Calculations on a full inhibitor layer of butylphosphonic acid (bound by BuPO3H2 + OH* → PC4H10O3* + H2O) on model native oxide of W: a-WO3, 4.1 OH nm⁻² (inhibitor coverage 1.4 nm⁻² (molecules), 1.46 nm² cell) with r2SCAN+rVV10 (remark: one more molecule would fit; one patch of a glass that a learned potential made) yield a mean length of the O-W bonds to the surface of 1.94 Å, a mean Bader charge of a molecule's largest adsorbed fragment of -0.55 e and a change in the cell's dipole moment from the uninhibited surface (positive if its positive end points outward) of 0.42 e Å.